According to HSE03, the (11-20) surface of GaAlNP (P3m1) (8.7 Å film) has an IP of 5.30 eV.

According to DFT-PBE, ordered Zr0.25Hf0.25Ti0.5O2 (#2) has an enthalpy of formation of -3.24 eV/atom.

At the DFT-PBEsol level, In4SnGeSi2O14 (Cm) (remark: doubtful) shows a direction-averaged hole mass mh (harmonic mean) of 2.857 m_0.

According to MACE-MPA-0 (machine-learned potential), GeCSi14 (#6) has a cell volume per atom of 19.3 A^3/atom.